{"formula": "silicon phosphide", "case": "two-dimensional (2D) nanosheet, on the lattice of GeP", "xc": "PBE0@PBE", "ionization potential (IP) [eV]": 6.40}
{"formula": "BiSbS3", "case": "sheet", "xc": "PBE0@PBE", "remark": "doubtful", "ionization potential (IP) [eV]": 6.81}
{"formula": "Mo3S4Se2", "case": "two-dimensional (2D) nanosheet", "xc": "HSE06", "remark": "doubtful", "ionization potential (IP) [eV]": 5.88}
{"formula": "CdSn3O4", "case": "two-dimensional (2D) nanosheet", "xc": "PBEsol", "remark": "doubtful", "ionization potential (IP) [eV]": 5.22}
{"formula": "ordered MoSe0.5S1.5", "case": "two-dimensional (2D) nanosheet", "xc": "PBEsol", "remark": "doubtful", "ionization potential (IP) [eV]": 5.51}
{"formula": "ordered GaTe0.5Se0.5", "case": "two-dimensional (2D) nanosheet, +4.5% uniaxial strain along a shortest lattice vector, other dimensions held", "xc": "HSE06", "remark": "doubtful", "ionization potential (IP) [eV]": 6.20}
{"formula": "ordered AlTe0.5Se0.25S0.25", "case": "two-dimensional (2D) nanosheet", "xc": "PBEsol", "ionization potential (IP) [eV]": 5.60}
{"formula": "gallium telluride", "case": "two-dimensional (2D) nanosheet, +1.5% biaxial strain in its plane", "xc": "PBEsol", "ionization potential (IP) [eV]": 5.29}
{"formula": "Bi2Te2Se", "case": "two-dimensional (2D) nanosheet", "xc": "MS2", "remark": "doubtful", "ionization potential (IP) [eV]": 6.04}
{"formula": "GeSnSe4", "case": "sheet", "xc": "PBE", "ionization potential (IP) [eV]": 5.81}
{"formula": "GaGe2SbS5", "case": "two-dimensional (2D) nanosheet, on the lattice of ScGe2SbS5", "xc": "PBEsol", "remark": "doubtful", "ionization potential (IP) [eV]": 5.41}
{"formula": "ordered Sn0.75Ge0.25Se", "case": "two-dimensional (2D) nanosheet", "xc": "HSE06@PBE", "remark": "doubtful", "ionization potential (IP) [eV]": 4.88}
{"formula": "SnSe", "case": "sheet", "xc": "PW91", "ionization potential (IP) [eV]": 4.46}
{"formula": "MoSe2", "case": "sheet, +3% biaxial strain in its plane", "xc": "HSE06", "ionization potential (IP) [eV]": 5.87}
{"formula": "InSbSe3", "case": "two-dimensional (2D) nanosheet", "xc": "PBEsol", "remark": "doubtful", "ionization potential (IP) [eV]": 5.29}
{"formula": "ZrSnS2Se2", "case": "sheet, +2% uniaxial strain along a shortest lattice vector, other dimensions held", "xc": "LAK", "remark": "doubtful", "ionization potential (IP) [eV]": 6.52}
{"formula": "ordered InTa0.5Nb0.5P2I2", "case": "two-dimensional (2D) nanosheet", "xc": "r²SCAN", "remark": "doubtful", "ionization potential (IP) [eV]": 5.74}
{"formula": "ZrSSe", "case": "two-dimensional (2D) nanosheet, on the lattice of PtSSe", "xc": "HSE06", "remark": "doubtful", "ionization potential (IP) [eV]": 6.04}
{"formula": "bismuth telluride", "case": "two-dimensional (2D) nanosheet", "xc": "HSE06", "ionization potential (IP) [eV]": 5.72}
{"formula": "ordered In0.5Ga0.5S0.5Se0.5", "case": "two-dimensional (2D) nanosheet", "xc": "PBEsol", "remark": "doubtful", "ionization potential (IP) [eV]": 5.74}
{"formula": "InTe", "case": "sheet, on the lattice of InSe", "xc": "PBEsol+D3(BJ)+SOC", "ionization potential (IP) [eV]": 4.79}
{"formula": "ScSnSbTe4", "case": "two-dimensional (2D) nanosheet", "xc": "LDA", "remark": "doubtful", "ionization potential (IP) [eV]": 4.54}
{"formula": "tin monoxide", "case": "two-dimensional (2D) nanosheet, +4% uniaxial strain along a shortest lattice vector", "xc": "rSCAN", "ionization potential (IP) [eV]": 5.75}
{"formula": "ordered Sn0.5Si0.5SSe", "case": "two-dimensional (2D) nanosheet, +2.4% biaxial strain in its plane", "xc": "SCAN", "remark": "doubtful", "ionization potential (IP) [eV]": 6.18}
{"formula": "BiSb3Se6", "case": "two-dimensional (2D) nanosheet", "xc": "PBE", "ionization potential (IP) [eV]": 5.60}
{"formula": "germanium monosulfide", "case": "two-dimensional (2D) nanosheet, -0.5% biaxial strain in its plane", "xc": "PBEsol+D3(BJ)", "remark": "doubtful: it relaxed to a cell whose proportions differ from the given one's by over 8%", "ionization potential (IP) [eV]": 4.64}
{"formula": "tin diselenide", "case": "two-dimensional (2D) nanosheet, +3% biaxial strain in its plane", "xc": "SCAN", "ionization potential (IP) [eV]": 6.57}
{"formula": "SnSSe", "case": "two-dimensional (2D) nanosheet", "xc": "HSE06", "remark": "doubtful", "ionization potential (IP) [eV]": 6.83}
{"formula": "GeSSe", "case": "two-dimensional (2D) nanosheet, on the lattice of SnSSe", "xc": "MS2", "remark": "doubtful", "ionization potential (IP) [eV]": 6.96}
{"formula": "TiZr2S4Se2", "case": "two-dimensional (2D) nanosheet", "xc": "HSE06", "ionization potential (IP) [eV]": 6.33}
{"formula": "antimony(III) telluride", "case": "two-dimensional (2D) nanosheet, +1% biaxial strain in its plane", "xc": "r²SCAN", "ionization potential (IP) [eV]": 5.07}
{"formula": "ordered In0.5Ga0.5Se", "case": "two-dimensional (2D) nanosheet", "xc": "HSE06", "remark": "doubtful", "ionization potential (IP) [eV]": 6.56}